With r2SCAN meta-GGA, we obtain for a near-interface N dangling bond back-bonded to two Si for Si3N4 on polar Al0.25Ga0.75N faces (2.4 Å into the amorphous Si3N4 from interface 2, the N face, (000-1), of Al0.25Ga0.75N against Si3N4, total charge 0, reaction: N-H + H′2 → N-H′ + HH′) (remark: one path at one site in one model; an end point may not be fully relaxed; the path dips below its end; not checked against measurements) a FS energy vs. lone neutral passivated center and H2(g) of 0.35 eV.